Compound; Symmetry; System; Functional; Result
Li1 N2 Re1; P63/mmc; temperature: 300; Boltzmann equation in PET-MAD, on a structure that the potential relaxed and DFT didn't; "mean lattice thermal conductivity at 300 K by the Boltzmann equation in a learned potential 41.68 W/(m K); lattice thermal conductivity in its best direction at 300 K by the Boltzmann equation in a learned potential 55.39 W/(m K); lattice thermal conductivity in its worst direction at 300 K by the Boltzmann equation in a learned potential 14.26 W/(m K); ratio of the best direction's lattice thermal conductivity to the worst's at 300 K by the Boltzmann equation in a learned potential 3.89; mean lattice thermal conductivity with one isotope of each element at 300 K by the Boltzmann equation in a learned potential 42.50 W/(m K); mean width of the phonons, as a share of their frequency, at 300 K by the Boltzmann equation in a learned potential 0.9 %"
AlSiTe3; P-31m; temperature: 300; Boltzmann equation in r²SCAN+D4; "mean lattice thermal conductivity at 300 K by the Boltzmann equation in r2SCAN 4.67 W/(m K); lattice thermal conductivity in its worst direction at 300 K by the Boltzmann equation in r2SCAN 1.00 W/(m K); share of the lattice thermal conductivity that is tunnelling between modes at 300 K by the Boltzmann equation in r2SCAN 3 %"
Cd7Te6Br2; P-4m2; -; r²SCAN+rVV10; "calculated excess of a free layer's least direct gap over its band gap 0.00 eV; depth of a free layer's highest filled level below the vacuum's 6.29 eV; step in the vacuum level across a free layer 0.00 eV; calculated excess of a free layer's band gap over the crystal's 0.20 eV; net moment of a free layer 0 μB per nm²"
PtIn10; P4/mmm; -; r²SCAN; "density 8.03 g/cm³; cohesive energy 2.82 eV/atom; states at Fermi level 0.463 per eV per atom"
In1 Li2 Mg2; R-3m; -; r²SCAN, from the optical spectrum; plasma energy of the free electrons 5.22 eV
Li4 Si2 Zn1; R-3m; wavelength: 633, thickness: 10; r²SCAN+rVV10, from the optical spectrum; plasma energy of the free electrons 3.16 eV
Cu2 K1 O4 Y1; P4/mmm; -; r²SCAN; "largest atomic moment 0.47 μB; magnetisation 0.00 T; lead of parallel spins over the best other order -40 meV per magnetic atom"
Al1 Cl6 Cs3; Fm-3m; -; DFT-LDA; "reflectance at 58.4 nm by TDDFT 6.2 %; reflectance at 30.4 nm by TDDFT 0.30 %; depth of absorption at 58.4 nm by TDDFT 12.8 nm; depth of absorption at 30.4 nm by TDDFT 164.3 nm; depth of absorption at 30.4 nm over that at 58.4 nm 12.9"